rev-vdW-DF2//r²SCAN+rVV10 gives the reaction [CH3S]* + Hf(NMe2)4 → NMe2* + [CH3S]Hf(NMe2)3 (Hf(NMe2)4 = tetrakis(dimethylamido)hafnium) at a full inhibitor layer of methanethiol (bound by MeSH → CH3S* + ½ H2; 6.3 per nm²) on Ru (0001), bare (1.57 nm² supercell) (remark: not checked against measurements) a transition-state energy relative to the separated reactants of 2.01 eV, a barrier height measured from the adsorbed state of 2.59 eV, a ΔEr for forming the adsorbed products from the non-interacting reactants of 1.70 eV and a ΔE_rxn (separated reactants → separated products) of 2.17 eV.

HISS predicts that the point defect Ta_Hf in ferroelectric orthorhombic HfO₂ (net magnetization 1 μB (q = -4), 0 μB (q = -5)) (remark: an unsure charge correction; the host itself traps this carrier about as well; this method missed its lab check) has a (4-/5-) defect level above the top of the valence band of 6.52 eV and a (4-/5-) defect level below the bottom of the conduction band of 0.45 eV.

r2SCAN gives an O atom (bonded to 3 In and 1 Zn; 2.49 Å from the defect) at an O vacancy (charge +2; the missing O was bonded to 3 In and 1 Zn; nearest metals In at 2.2 Å, Zn at 2.3 Å, In at 2.4 Å, In at 2.6 Å and Ga at 3.1 Å) in amorphous InGaZnO4 (remark: not checked against measurements; a learned potential made the glass; without the cell's charged background, about 0.2 eV higher per unit of positive charge; with the core hole its sign may differ) an O 1s binding energy shift in the initial-state approximation, relative to the O mean in the pristine film of 0.62 eV and an O 1s binding energy shift in the initial-state approximation, relative to the same atom without the defect of 0.50 eV.

HSE06 + Boltzmann transport with a constant mean free path gives tetragonal Sn₆Ru₄Y (space group I4̄2m, #121) (r2SCAN-optimized geometry) (remark: the same calculation in r2SCAN missed its lab check) an ordinary low-field Hall coefficient RH for B ∥ a at 295 K (negative for electrons) of 4.29 ×10⁻¹⁰ m³/C, an ordinary part of the weak-field Hall coefficient at 295 K for H//c (RH < 0 if electron-like) of 10.1 ×10⁻¹⁰ m³/C and an orientationally averaged weak-field ordinary Hall coefficient at 295 K of 6.21 ×10⁻¹⁰ m³/C.

G₀W₀@r²SCAN + r²SCAN relaxation energies predicts that the point defect Coᵢ in tetragonal TiPbO₃ (remark: a lower state may be missing; less sure for a partly filled d or f shell; the host's gap is unsure; a doubtful quasiparticle; not converged with the cell's size; not checked against measurements) has a (2+/+) defect level above the top of the valence band of 1.95 eV.

harmonic transition-state theory on rev-vdW-DF2 predicts that the reaction Mo((CH3)3CN)2(N(CH3)2)2* → Mo((CH3)3CN)2(CH3NCH2)(N(CH3)2)* + H* on Si-terminated Mo3Si(110) (remark: this method missed its lab check on barriers) has a log10 of the forward rate coefficient in s⁻¹ at 200 °C of 5.9, a log10 of the forward rate coefficient in s⁻¹ at 300 °C of 7.2, a log10 of the forward rate coefficient in s⁻¹ at 400 °C of 8.1, a base-10 logarithm of the per-site reverse rate constant in s⁻¹ at 300 °C and unit coverages of 8.8 and a log10 of the reaction probability per incident gas molecule at 300 °C of 0.0.

r²SCAN on HSE06 geometries predicts that the point defect Reᵢ in c-Si (charge -1, spin 1, about Td symmetry, nucleus: Si with 4 Si at 2.35 to 2.36 Å, 5.94 Å from the atom with the most spin, mean of 12 alike) (remark: sensitive to the k-mesh; the isotropic part lacks core polarization) has a ²⁹Si a_iso of -8.23 MHz and an anisotropic HF interaction constant b for ²⁹Si (defined by A∥ = a + 2b) of -0.43 MHz.

B2GP-PLYP-D3(BJ)//ωB97X-D3(BJ) gives F atom loss from gaseous MgF(NH₂) to form Mg(NH₂) (remark: not checked against measurements) a bond dissociation energy D_0 of 6.04 eV.

RPBE on r²SCAN geometries gives W diffusing by the vacancy mechanism in trigonal Ta₂C (space group P3̄m1, #164) (substituting for Ta, as a complex with a vacant Ta site) (remark: the same calculation in r2SCAN missed its lab check) an activation energy for diffusion with a frozen-in vacancy concentration of 3.60 eV.

PBE0-D3(BJ)/SMD//B3LYP-D4 gives the breaking of the silicon–silicon bond in SiH(GeH₃)₂-SiH₃ (a molecular model of SiGe) by reaction with liquid water (direct mechanism in pure water, no adduct, 3 extra explicit H2O) (remark: this method missed its lab check) a ΔG of the reactant complex vs. separated reactants (25 °C) of 19.1 kJ/mol, a free energy of the first transition state (Si–O bond formation, Si–Si bond breaking and hydrogen transfer) with respect to the isolated reactants at 25 °C of 144.0 kJ/mol, a ΔG(separated reactants → intermediate) at 25 °C, with the bond cleaved and a new substituent on the central atom of 127.8 kJ/mol and a free energy of the product complex with respect to the isolated reactants at 25 °C of -19.1 kJ/mol.

HSE06 ΔSCF on r²SCAN+rVV10 geometries gives a surface Zr atom (bonded to 6 O, and to F of the adsorbate; 1.4 Å below the adsorbate-free surface's top heavy atom) beside intact adsorbed hexafluoroacetylacetone (enol) on bare monoclinic ZrO2(-111) (coverage 0.75 per nm²) (remark: its lab check passed, but had no case like this; at best metastable, as a reacted form is lower; less sure for a transition metal in a compound) an EB(Zr 3d5/2) − EB(substrate Zr 3d5/2) of 0.19 eV.

r²SCAN+rVV10 gives the reaction O-H* + O-InMe2* → (O)2InMe* + CH4 (later ligand exchange; following O-H* + InMe3 → O-InMe2* + CH4; the grafted In is bonded to one O and one OH of the surface) on hydroxylated (0001) surface of α-Al₂O₃ with a bridging OH density of 15.3 nm⁻² (1.37 nm² surface cell) a ZPE correction to the barrier of -0.14 eV and a zero-point vibrational energy (ZPVE) correction to the reaction energy for forming the separated products of -0.05 eV.

HSE06 predicts that monoclinic (P21/c) Hf0.5Zr0.5O2 with Tb on 12.5% of the cation sites and compensating vacancies on 3.12% of the O sites (stress-free, one quasi-random Hf14Zr14Tb4O62 cell) has an orientationally averaged static dielectric constant, clamped cell of 18.1, a lowest principal low-frequency permittivity at constant strain, electronic plus ionic of 15.8, an intermediate principal clamped static permittivity ε^S of 18.4 and a largest principal static dielectric constant at fixed strain of 20.0.

HSE06 on r²SCAN geometries predicts that an In atom (neighbours O at 2.05, 2.07, 2.09 and 2.10 Å; nearest metal Zn at 3.12 Å; 2.29 Å from the defect) at an O vacancy (charge +2; the missing O was bonded to 2 In and 2 Zn; nearest metals Zn at 2.1 Å, In at 2.3 Å, In at 2.5 Å, Zn at 3.0 Å and Zn at 3.1 Å) in indium zinc oxide (amorphous, 1 In per 1 Zn) (remark: such values missed their lab check, which had only other elements; a learned potential made the glass) has a ¹¹⁵In nuclear quadrupole coupling constant (C_Q) of 252 MHz and an electric field gradient asymmetry parameter of 0.62.

HISS predicts that O vacancy in amorphous Ga–Zn–O with a cation ratio Ga:Zn of 1:5 (150-atom model no. 3) (remark: a learned potential made the glass; not checked against measurements) has a long-range migration enthalpy Em from the ground-state site, q = +2 of 1.67 eV.

ωB97X-D3(BJ) predicts that the gas-phase formation of Al(NH₂NH)(C₂H₅)₂ and C₂H₆ from Al(C₂H₅)₃ and N₂H₄ by protonolysis has a Δ‡S at 298 K and 1 bar (singlet PES, referenced to separated reactants) of -175.4 J/(mol K) and a ZPVE term in the enthalpy barrier for the singlet channel with respect to infinitely separated reactants of -2.4 kJ/mol.

transition-state theory on r²SCAN+rVV10 gives SiHCl3 adsorbed on Si₀.₅Ge₀.₅(100)-(2×1) with the dangling bond of each dimer atom saturated by one Cl (1.22 nm² supercell, gas pressure 10 Pa) (remark: not checked against measurements; one random arrangement of the alloy) a log10 of the equilibrium fractional coverage by the intact molecule at 250 °C, ignoring reactions of -10.1.

r²SCAN-D4//ωB97X-D3(BJ) gives e + GaCl₂(AsH₃) → Cl + GaCl(AsH₃)+ + 2e (dissociative ionization, gas phase) (remark: not checked against measurements) a thermodynamic threshold (T = 0 K) of 10.73 eV.

ωB97M-V//ωB97X-D3(BJ) gives the gas-phase dissociative ionization e⁻ + GeH3(NHtBu) → GeH2(NHtBu) + H⁺ + 2 e⁻ (remark: not checked against measurements) a thermodynamic threshold (T = 0 K) of 16.82 eV.

r²SCAN-D4/SMD//B3LYP-D4 with no outer waters predicts that the aqueous conversion of [Ga(C7H5O2)(H2O)5]²⁺ (octahedral, singlet, ligand bound by 1 carboxyl O) to [Ga(C7H5O2)(H2O)4]²⁺ (octahedral, singlet, ligand bound by 2 carboxyl O) (balanced by liquid water; ligand, in any protonation state: benzoate) (remark: not checked against measurements) has a standard-state Gibbs free energy change (25 °C) of 19.8 kJ/mol.

ωB97M(2)//PBE0-D3(BJ) predicts that the gas-phase reaction Cl2 → 2 Cl (remark: not checked against measurements) has a ΔH_298K of reaction of 233.9 kJ/mol.

transition-state theory on r²SCAN+rVV10 predicts that the reaction Hacac → C5H7O2* + H* (by C-H scission, with further changes of bonds; Hacac = acetylacetone (enol)) on Pt (111), bare (1.07 nm² supercell, gas pressure 10 Pa) (remark: this method missed its lab check on sticking probabilities; its electronic state is in doubt; with estimated vibrations) has a log10 of the frequency factor for reaction of the adsorbed molecule in s⁻¹ at 250 °C of 13.8 and a common logarithm of the forward reaction rate coefficient (per second, from the adsorbed state) at 250 °C of 7.1.

HSE06 on r²SCAN geometries predicts that an O atom (bonded to 3 In at 2.06 to 2.18 Å) in amorphous In-Ga-Zn-O (In:Ga:Zn = 2:2:1) (pristine structure from quench run 5) (remark: such values missed their lab check; a learned potential made the glass) has a C_Q(¹⁷O) of 5.59 MHz.

ωB97M-V//ωB97X-D3(BJ) gives the gas-phase ion-pair formation e⁻ + AuMe(PF3) → Au(PF3)⁺ + CH3⁻ + e⁻ (remark: not checked against measurements) a thermodynamic threshold (T = 0 K) of 10.39 eV.